First-principles data

Formula & Symmetry & experiment & Method & Remark & ΔH$_{f}$ [eV atom⁻¹] \\
\hline
ScGaN2 & R-3m & - & PBE & - & -0.92 \\
C1 Mo1 & P6$_{3}$mc & C1 Mo1 (phase not stated): formation enthalpy -2 kcal/mol (298 K) & PET-MAD-S 1.6 (machine-learned potential) & - & 0.15 \\
MnMo3 & R-3m & - & PET-OMat-S (machine-learned potential) & - & 0.10 \\
SnTi3N4Cl4 & Cmm2 & - & LDA & doubtful: it includes the strain energy of another functional's geometry & -1.45 \\
O4 Si1 Zr1 & F$\bar{4}$3m & O4 Si1 Zr1 (zircon, I41/amd): formation enthalpy -3.5125 eV/atom & WC & doubtful: it includes the strain energy of another functional's geometry & -3.01 \\
Co3 Ru1 & Cmmm & - & PBE & - & 0.15 \\
As2 Er1 Ni4 & P4$_{2}$/mnm & - & PBE & - & -0.62 \\
Ag1 Na1 O1 & P4/mmm & - & PBE & - & -0.74 \\
Na4 Ni1 O16 V7 & Pm & - & PBE+U & - & -2.34 \\
Ge3N2P2 & P21/m & - & PBEsol & - & 0.17 \\
B1 N2 Sb1 & R3m & - & PBEsol & - & 0.25 \\
Mg3 Pb3 S4 Se2 & Cm & - & SevenNet-l3i5 (machine-learned potential) & - & -0.89 \\
Cu1 P1 Sr1 & P6$_{3}$/mmc & - & MACE-MPA-0 (machine-learned potential) & - & -0.83 \\
NiCoSi & F-43m & - & LDA & - & -0.16 \\
Ba2 Se3 Sn2 Te3 & Cm & - & LDA & - & -0.80 \\
VGeSn & Fdd2 & - & r2SCAN & doubtful: it includes the strain energy of another functional's geometry & 0.09 \\